{"compound": "interstitial C near the interface of SiO2 on 4H-SiC(1-100)", "system": "3.9 Å into the 4H-SiC from interface 1, bonded to 1 C + 2 Si at charge +2, bonded to 1 C + 3 Si at charge -2", "method": "HSE06 hybrid DFT", "remark": "one site in one model; this method missed its lab check", "thermodynamic transition level ε(-1/-2) relative to the 4H-SiC valence band maximum [eV]": 2.89, "-1/-2 transition level below the CBM of 4H-SiC [eV]": 0.25, "ε(-1/-2) − E_VBM, a-SiO2 [eV]": 5.04, "trap depth below the conduction band of amorphous SiO2, -1/-2 transition [eV]": 2.43}